Cd3S2Te (P63mc), Cd_Te[0] defect, vs. pure elements, 48 atoms/cell by PBEsol → defect formation enthalpy ΔHf 2.5 eV